Calculated properties

DFT (r2SCAN) gives Co2MgY3 in No. 123 an Im ε_inter at ħω = 0.5 eV of 39, an Im ε_inter at ħω = 0.75 eV of 30, an Im ε_inter at ħω = 1 eV of 22, an Im ε_inter at ħω = 1.25 eV of 18, an Im ε_inter at ħω = 1.5 eV of 14 and an Im ε_inter at ħω = 2 eV of 18.
DFT (r2SCAN) predicts that Ti2Ni-type PdMg2 has an Im ε_inter at ħω = 3 eV of 9.3 and an Im ε_inter at ħω = 5 eV of 3.3.
DFT (r2SCAN) predicts that ZrSc in No. 62 has an Im ε_inter at ħω = 3 eV of 14 and an Im ε_inter at ħω = 5 eV of 6.8.
DFT (r2SCAN) predicts that RuPd2Se2 in No. 72 has an Im ε_inter at ħω = 0.5 eV of 57, an Im ε_inter at ħω = 0.75 eV of 38, an Im ε_inter at ħω = 1 eV of 30, an Im ε_inter at ħω = 1.25 eV of 25, an Im ε_inter at ħω = 1.5 eV of 23 and an Im ε_inter at ħω = 2 eV of 22.
DFT (r2SCAN) predicts that GaZn2Mg2 in No. 71 has an Im ε_inter at ħω = 0.5 eV of 31, an Im ε_inter at ħω = 0.75 eV of 31, an Im ε_inter at ħω = 1 eV of 56, an Im ε_inter at ħω = 1.25 eV of 32, an Im ε_inter at ħω = 1.5 eV of 36 and an Im ε_inter at ħω = 2 eV of 37.
DFT (r2SCAN) predicts that Sn12Pt4La in No. 204 has an Im ε_inter at ħω = 0.5 eV of 113, an Im ε_inter at ħω = 0.75 eV of 74, an Im ε_inter at ħω = 1 eV of 39, an Im ε_inter at ħω = 1.25 eV of 23, an Im ε_inter at ħω = 1.5 eV of 24 and an Im ε_inter at ħω = 2 eV of 25.
DFT (r2SCAN) gives Cu6PdSr2Si in No. 166 an Im ε_inter at ħω = 0.5 eV of 55, an Im ε_inter at ħω = 0.75 eV of 28, an Im ε_inter at ħω = 1 eV of 34, an Im ε_inter at ħω = 1.25 eV of 26, an Im ε_inter at ħω = 1.5 eV of 21 and an Im ε_inter at ħω = 2 eV of 14.
DFT (r2SCAN) gives Sc10Ge4N3 in No. 139 an Im ε_inter at ħω = 3 eV of 11 and an Im ε_inter at ħω = 5 eV of 9.5.
DFT (r2SCAN) gives Ga2CuLa8 in No. 12 an Im ε_inter at ħω = 3 eV of 10 and an Im ε_inter at ħω = 5 eV of 4.9.
DFT (r2SCAN) predicts that CuIr4La2Ge3 in No. 115 has an Im ε_inter at ħω = 3 eV of 12 and an Im ε_inter at ħω = 5 eV of 8.2.
DFT (r2SCAN) gives Ga2CuPd4Ca in No. 166 an Im ε_inter at ħω = 0.5 eV of 69, an Im ε_inter at ħω = 0.75 eV of 30, an Im ε_inter at ħω = 1 eV of 13, an Im ε_inter at ħω = 1.25 eV of 11, an Im ε_inter at ħω = 1.5 eV of 9.8 and an Im ε_inter at ħω = 2 eV of 13.
DFT (r2SCAN) gives ZnAgCa2N in No. 11 an Im ε_inter at ħω = 0.5 eV of 39, an Im ε_inter at ħω = 0.75 eV of 21, an Im ε_inter at ħω = 1 eV of 10, an Im ε_inter at ħω = 1.25 eV of 11, an Im ε_inter at ħω = 1.5 eV of 10 and an Im ε_inter at ħω = 2 eV of 8.2.